DFT results

compound & system & theory & remark & result \\
\hline
Zr substitutional at the Mo site of freestanding single-layer 2H-MoS$_{2}$ & - & HSE06 & not checked against measurements & formation enthalpy of the neutral defect with respect to hcp Zr and bcc Mo -0.15 eV \\
Cl occupying the oxygen site in a-InGaZnO$_{4}$ cooled from the melt at 3 K/ps & on the oxygen site formerly bound to gallium at 1.85 Å, zinc at 1.96 Å and indium at 2.16 and 2.38 Å, Fermi energy at the conduction band edge, with respect to ½Cl$_{2}$ and ½O$_{2}$ & HSE06 (relaxed in HSE06) & a learned potential made the glass; not checked against measurements; one site in one model & E$_{f}$ (q = +1) 3.08 eV; E$_{f}$ (q = -1) 4.49 eV \\
amorphous Al$_{2}$O$_{3}$ bearing 7.2 OH groups per square nanometer & Si atom (bonded to 3 H and N) of intact adsorbed SiH3(NEt2), θ = 0.90 nm⁻² & PBEsol ΔSCF on r²SCAN+rVV10 geometries & not checked against measurements; one small patch, and a learned potential made the glass; the surface is metastable, as it has a lower form & core-level Si 2p3/2 binding-energy shift (relative to Si bonded to 3 H and N in gaseous SiH3(NEt2)) 0.13 eV \\
single Co adatom on H-terminated Si(111) (one H per surface Si atom) & - & r²SCAN+rVV10 & this method missed its lab check on metal adatoms; one such structure, met by chance & atomic adsorption energy with respect to the isolated atom, once incorporated into or reconstructing the surface -3.248 eV \\
dissociative electron attachment to gas-phase GaF$_{2}$(NH$_{2}$) producing GaF$_{2}$⁻ and NH$_{2}$ & - & PBE0-D3(BJ)//ωB97X-D3(BJ) & not checked against measurements & reaction threshold energy from thermochemistry at 0 K 0.79 eV \\
otherwise clean silicon (001)-(2×1) surface & reaction SiH2* → SiH* + H* (decomposition of an adsorbed fragment; the group's H moves to a surface Si atom that is bonded to its site) bridging neighbouring atoms of two dimers in one row (Ge and Ge), 2.36 nm² surface cell & transition-state theory on RPBE//r²SCAN+rVV10 & r2SCAN+rVV10 missed its lab check on barriers; a state with two lone dangling bonds may have a lower, spin-polarized form & log10[k(400 °C)/s⁻¹] 7.6; log10[k(600 °C)/s⁻¹] 8.9; log10[k(800 °C)/s⁻¹] 9.7; log10[k(1000 °C)/s⁻¹] 10.2 \\
H_O (one H on an O site) in amorphous In-Ga-Zn oxide with In:Ga:Zn = 5:1:3 & E$_{F}$ = E$_{C}$, 10 sampled sites capable of trapping electrons & HSE06 (relaxed in HSE06) & a learned potential made the glass; not checked against measurements & fraction of sites where charge state +1 has the lowest formation energy 100 % \\
the gas-phase ion-pair formation e⁻ + AlCl(PH3) → Al(PH3)⁺ + Cl⁻ + e⁻ & - & ωB97M-V//ωB97X-D3(BJ) & not checked against measurements & reaction threshold energy from thermochemistry at 0 K 6.73 eV \\